surface reaction SiH4(ads) + Br(ads) → SiH3(ads) + HBr(ads) on Mo(110) bearing 3.6 preadsorbed Br per nm², surface cell area 1.12 nm² by r2SCAN+rVV10//rev-vdW-DF2 (remark: not checked against measurements; an adsorbed state may be short-lived; it may split as it lands) => ΔrE for separately adsorbed species 1.97 eV
75% Zr-substituted polar orthorhombic HfO2 (Pca21) with layer-by-layer dopant filling of adjacent cation planes normal to a, Zr24Hf8O64 cell, zero applied stress, homogeneous P reversal with polar → spacer and spacer → polar layer transformation by r2SCAN+rVV10 (remark: not checked against measurements; another path to the same state is lower) => ferroelectric switching barrier 103.6 meV per formula unit
non-crystalline HfO2 with 6.7 surface OH groups per square nanometer, reaction O-[C6H11]* + HfCl4 → O-HfCl3* + [C6H11]Cl at a full inhibitor layer of 3-hexyne (bound by hexyne + H* → C6H11*; 2.5 per nm²), less one molecule per cell,, in-plane cell area 1.19 nm², pressure of the gas 10 Pa by transition-state theory on optB88-vdW//r2SCAN+rVV10 (remark: not checked against measurements; one patch of a glass that a learned potential made; with estimated vibrations) => log₁₀ of the net reaction rate per surface site (s⁻¹) at 150 °C, side reactions ignored -6.6, log₁₀ of the net reaction rate per surface site (s⁻¹) at 250 °C, side reactions ignored -2.9, log₁₀ of the net reaction rate per surface site (s⁻¹) at 350 °C, side reactions ignored -0.4
product complex of the gas-phase protolysis Cu(Me-amd) + CH3OH → Cu(CH3O) + HMe-amd, singlet; HMe-amd: N,N'-dimethylacetamidine, Me-amd: N,N'-dimethylacetamidinate by PW6B95-D3(BJ)//ωB97X-D3(BJ) (remark: not checked against measurements) => H_rel (298 K, separated reactants as zero) -131.7 kJ/mol
metathesis reaction TaCl5 + AlH(CH3)2 → TaHCl4 + Al(CH3)2Cl in the gas phase by r2SCAN-D4//ωB97X-D3(BJ) (remark: not checked against measurements) => ΔH of reaction at 298 K -48.0 kJ/mol
GaN (gallium mononitride), vacancy-boron pair (VGa–BGa), charge -3, C1 symmetry, further mode above the host's phonon bands: the highest of 2, largest on an N with 3 Ga as neighbours by r2SCAN (remark: the defect has a further local mode, which wasn't calculated; further local modes may be missing) => vibrational frequency in the harmonic approximation 804 cm-1
InGaZnO4 quenched into the amorphous state at 3 K ps⁻¹, Ga atom (neighbours O at 1.81, 1.83, 1.86 and 1.89 Å; nearest metal Zn at 2.68 Å; 3.72 Å from the defect) at an O vacancy (charge +1; the missing O was bonded to 2 Ga and 1 Zn; nearest metals Ga at 1.8 Å, Zn at 2.0 Å, Ga at 2.6 Å, Ga at 3.0 Å and Zn at 3.5 Å) by r2SCAN (remark: a learned potential made the glass; this form is never the stable one in HSE06) => spin-up minus spin-down s-electron count in the atomic PAW sphere 0.003 electrons, p-orbital spin population in the atom's PAW sphere 0.002 electrons, d component of the site-projected spin magnetisation (PAW sphere) 0.001 electrons
non-crystalline SiO2 carrying 4.1 OH per nm² of surface, Si atom (in a molecule with no bond to the surface; bonded to 2 N and 2 C) of intact adsorbed SiMe2(NMe2)2, adsorbed at an areal density of 0.69/nm² by PBEsol ΔSCF on r2SCAN+rVV10 geometries (remark: its lab check passed, but had no case like this; one small patch, and a learned potential made the glass; the surface is metastable, as it has a lower form) => binding energy Eb of the silicon 2p3/2 level with respect to the vacuum level of the surface without adsorbates (calibrated to one measured line) 106.81 eV, binding energy offset of the silicon 2p3/2 photoemission peak from the substrate's own peak -1.77 eV